{"compound": "La6N2H4As5", "space_group": "C2/m", "method": "r²SCAN+D4", "cell volume per atom [Å3/atom]": 22}
{"compound": "ZrHf3O8", "space_group": "P-1", "system": "(11-2) surface", "method": "r²SCAN+rVV10", "semilocal electron affinity χ = E_vac − EC [eV]": 2.81, "semilocal IP [eV]": 7.24}
{"compound": "TcSc22CaSe24S24", "space_group": "P1", "method": "r2SCAN meta-GGA", "density [g/cm3]": 4.03, "atomisation energy per atom [eV/atom]": 4.80}
{"compound": "W5N6", "space_group": "P6_3/mcm", "system": "(11-20) surface", "method": "r²SCAN+rVV10", "work function [eV]": 5.2}